Computed values

formula; space group; case; functional; remark; Voronoi spin population of the atom [electrons]
diamond cubic elemental silicon; Fd-3m; F_i-O_i pair, charge 0, spin 1/2, about Cs symmetry, nucleus: Si with 3 Si at 2.31 to 2.33 Å and 1 F at 2.40 Å, with the most spin; r2SCAN on HSE06 geometries; this charge is never the stable one; 0.365